Simulation summary

h-BN (P6_3/mmc, hexagonal), silicon-vacancy pair (Si(B)–V(N)), at the measured lattice, charge -1, spin 1/2, about C2 symmetry, nucleus: B with 3 N at 1.43 to 1.47 Å, 3.02 Å from the atom with the most spin, mean of 2 alike by r²SCAN on HSE06 geometries => nuclear quadrupole coupling constant of ¹¹B 3.61 MHz, atomic spin population (Voronoi partitioning) 0.006 electrons